corundum-type In2O3, (0001) surface, film thickness 14.5 Å by DFT (PBEsol) => γ_surf 1.2 J m⁻²
PtNiGeSi (P21/m), (010) surface, 5.3 Å film by r2SCAN meta-GGA (remark: doubtful: the cell's symmetry or starting geometry may have kept it from a lower structure) => γ_surf 1.5 J m⁻²
FeB2 (Pnma), (100) surface, 7.2 Å film by DFT (PBEsol) => γ_surf 3.1 J m⁻²
TiTa (Cmmm), (0 1 0) surface, film thickness 13.9 Å by EAM (force field) => γ_surf 1.7 J m⁻²
fcc Ag, (1 1 0) surface, film thickness 10.0 Å by SCC-DFTB (tight binding) => γ_surf 1.2 J m⁻²; vs lab value: Ag (Fm-3m): mean surface energy = 1.12 J/m² (solid at melting point)
GaBAl2As2Sb2 (Cm), (0 1 0) surface, film thickness 10.0 Å by DFT (PBEsol) => γ_surf 0.6 J m⁻²
NaBiSSe (R3m), (11-20) surface, film thickness 8.3 Å by DFT (PBE) => γ_surf 0.3 J m⁻²
SrPtAs (P63/mmc), (11-20) surface, film thickness 4.3 Å by r2SCAN meta-GGA (remark: doubtful: it includes the strain energy of another functional's geometry) => γ_surf 0.8 J m⁻²
WC-type WN, (11-20) surface, film thickness 8.5 Å by DFT-LDA => γ_surf 2.2 J m⁻²
PbCdS2 (Pmn21), (1 0 0) surface, film thickness 7.7 Å by DFT-LDA (remark: doubtful: it includes the strain energy of another functional's geometry) => γ_surf 0.4 J m⁻²
WMo5 (P2/m), (1 0 0) surface, film thickness 8.1 Å by r2SCAN meta-GGA => γ_surf 3.3 J m⁻²
LiPd2Sn (Fm-3m), (1 1 0) surface, film thickness 8.9 Å by r2SCAN meta-GGA => γ_surf 1.0 J m⁻²